Computed values

LAK on r2SCAN geometries predicts that an In atom (bonded to 4 O; to 5 O without the defect; 2.42 Å from the defect) at an O vacancy (charge +2; the missing O was bonded to 1 In, 1 Ga and 1 Zn; nearest metals In at 2.4 Å, Zn at 2.5 Å, Ga at 3.0 Å, Ga at 3.4 Å and Zn at 3.8 Å) in low-density amorphous InGaZnO4 (4.75 g/cm³) (remark: such values missed their lab check, which had only other elements; a learned potential made the glass; includes a lasting rearrangement of the glass) has a quadrupole coupling C_Q of ¹¹⁵In of 382 MHz.
rev-vdW-DF2//r2SCAN+rVV10 gives dicarbonyl(methylcyclopentadienyl)(nitrosyl)molybdenum adsorbed on non-crystalline Si3N4 with 4.3 surface NH2 and 4.3 surface NH per square nanometer (1.16 nm² cell) (remark: not checked against measurements; one patch of a glass that a learned potential made; the slab has a lower form) a molecular adsorption energy (negative if bound) of -0.76 eV.